Simulation summary

1. a-In–Ga–Zn–O with cation ratio In:Ga:Zn = 10:1:1, O atom (neighbours In at 2.01 Å (which has 6 O), In at 2.05 Å (6 O), In at 2.22 Å (5 O)), undefected host, quenched structure no. 4, broadening width 1 eV, energies corrected to reproduce the experimental peak in ZnO: LAK with a full core hole on r2SCAN geometries (remark: not checked against measurements; a learned potential made the glass) peak photoabsorption cross section in the single-peaked O K-edge spectrum 0.99 Mb
2. the reaction Rh(acac)* + O* → Rh(CH3C(O)CHC(CH2)O)* + OH* on Rh(211), acac: acetylacetonate: rev-vdW-DF2 (remark: this method puts whole depositions too far uphill) surface reaction energy ΔE, each adsorbate in its own cell -0.67 eV
3. single Si-for-Nb substitution in the uppermost atomic plane of Nb(110): rev-vdW-DF2 vertical position of Si above the clean surface's outermost atoms -0.17 Å, Si off-centering distance 0.17 Å, Si–Nb nearest-neighbour distance 2.70 Å, atoms-in-molecules (AIM) charge of silicon -0.94 e, maximum relaxation distance of any host atom 0.10 Å
4. zinc blende Al0.67Sc0.33N with P on 8.33% of the anion sites, unstressed, disorder represented by a single Al32Sc16P4N44 quasirandom cell: HSE06 on r2SCAN+rVV10 geometries (remark: not checked against measurements) E − E_wz 105.8 meV per formula unit